| Crystal | Case | Method | Remark | Core-level Si 2p binding-energy shift (relative to the mean line inside the 4H-SiC without the defect) [eV] | Initial-state part of the Si 2p shift (relative to the mean line inside the 4H-SiC without the defect) [eV] | Final-state (screening) part of the Si 2p shift (relative to the mean line inside the 4H-SiC without the defect) [eV] |
|---|---|---|---|---|---|---|
| SiO2 on 4H-SiC(1-100) | Si atom (bonded to 3 C at 1.83 to 1.88 Å and 1 Si at 2.25 Å; bonded to the added Si; 1.3 Å into the 4H-SiC from the interface) at Si on C's site (charge 0; 0.2 Å into the amorphous SiO2 from the interface) in a stack | PBEsol ΔSCF on HSE06 geometries | atoms' shifts narrowly missed their lab check; one small model of the interface; the frozen core made Si's shifts 12% too large in test molecules | -0.64 | -0.61 | -0.03 |